Computed values

A 2D slab of ZrPI (biaxial strain ε∥ = +1%) was studied in DFT-r2SCAN (remark: without LO-TO splitting), where its highest Γ-point phonon frequency equals 305 cm-1. monoclinic Ta5WN3 (Cm) (-3% biaxial strain parallel to (100)) was studied in DFT-PBE, where its calculated Eg equals 0.0 eV. cubic MoRu2Al (Fm-3m) was studied in DFT (LDA), where its lowest zone-center optical phonon frequency (negative if imaginary) equals 152.7 cm-1. Within DFT-PBE, TaNbS5 (I4mm) is found to have a density ρ of 2.988 g/cc, a nearest-neighbor distance averaged over all atoms of 2.331 Å, a lattice parameter along the a axis of 6.498 Å, a lattice parameter c of 11.43 Å and a mean distance between the sulfur site and the 2 closest atoms of 2.351 Å. trigonal ordered Cd0.5Mg0.5Te (P3m1) was studied in DFT-r2SCAN (remark: doubtful: it includes the strain energy of another functional's geometry), where its enthalpy of formation equals -0.8 eV/atom. Within DFT-PBEsol, HfTiVN3 (I4mm) (-1% biaxial strain in the (001) plane) is found to have a lattice strain perpendicular to the (001) planes of 0.490 %. Within SCAN, monoclinic IrCoNi2Si4 (Pm) (-1.2% biaxial strain parallel to (001)) is found to have an electronic DOS in a window of about ±0.2 eV centered on the Fermi energy of 0.322 states/eV per atom. B1 LuS (-1% biaxial strain parallel to (110)) was studied in AM05+SOC (remark: doubtful: the k-mesh, or the interpolation on it, may be too coarse), where its electronic DOS in a window of about ±0.2 eV centered on the Fermi energy equals 0.392 states/eV per atom and its mean Fermi speed equals 9.567 10⁵ m/s. Within vdW-DF-cx, WVS2Se2 (P3m1) is found to have an electronic DOS in a window of about ±0.2 eV centered on the Fermi energy of 0.267 states/eV per atom, a spin polarization near EF of -42.91 % and a largest on-site spin moment of 0.830 μB. Within DFT-PBEsol, orthorhombic Pd5PtGe3 (Amm2) is found to have a lattice parameter along the a axis of 3.485 Å, a unit-cell edge length b of 11.51 Å, a lattice parameter c of 6.660 Å, a density ρ of 11.75 g/cc, a nearest-neighbor distance averaged over all atoms of 2.515 Å and a d_min(Ge–first shell) of 2.461 Å. Within DFT-PBEsol, trigonal HfMoN2 (P-3m1) (+0.75% uniaxial strain parallel to [1-100]) is found to have a V/N of 11 Å³/atom. Within DFT-PBEsol, monoclinic Pt3NiGeSi3 (Pm) (P = 16 GPa) is found to have an electronic DOS in a window of about ±0.2 eV centered on the Fermi energy of 0.253 states/eV per atom. Within DFT-PBEsol, trigonal Hf2N2Se (P-3m1) is found to have a V/N of 15 Å³/atom. A 2D slab of GeBiInSe4 was studied in DFT-PBE (remark: doubtful: the gap is so narrow that the bands may be inverted), where its reciprocal of the direction-averaged inverse hole effective mass equals 0.600 m_e. Within GFN1-xTB (tight binding), rutile TiO2 (P4_2/mnm) (+1% biaxial strain parallel to (001)) is found to have a strain energy Es of 1.310 meV atom⁻¹ and a mean biaxial stress (tension positive) of 2.252 GPa. Within DFT-PBEsol, triclinic SnSiGe2O8 (P-1) (+0.5% biaxial strain parallel to (001)) is found to have a calculated Eg (direct) of 1.174 eV. zinc-blende GaBi was studied in SevenNet-0 (machine-learned potential), where its V/N equals 33 Å³/atom. cubic YPdSn (F-43m) was studied in DFT-PBEsol, where its enthalpy of formation equals -0.9 eV/atom. Within DFT-PBE, Cs2Na2Sb2O5 (Cm) is found to have a CBM effective mass of 0.89 m_e. Within DFT-PBE, rhombohedral Pb2TiSnO6 (R3m) is found to have a V/N of 13 Å³/atom. Within DFT-PBE, Ti2Ni2AlP (R3m) is found to have a V/N of 15 Å³/atom. Within DFT (LDA), rhombohedral Li2Zn2AlSb (R3m) (ε = +2% along [0001], all other strain components zero) is found to have an electronic DOS in a window of about ±0.2 eV centered on the Fermi energy of 0.281 states/eV per atom, a strain energy Es of 1.844 meV atom⁻¹ and a tension-positive uniaxial stress of 1.942 GPa. Within DFT-r2SCAN, Ta2Ga3 (P4/m) is found to have an electronic DOS in a window of about ±0.2 eV centered on the Fermi energy of 0.448 states/eV per atom. In the lab, unstrained Cu2O (cuprite, Pn-3m) shows a band gap of 2.1 eV. Within DFT-PBE, cuprite (Cu2O) (+2% biaxial strain parallel to (111)) is found to have a calculated Eg of 0.4 eV.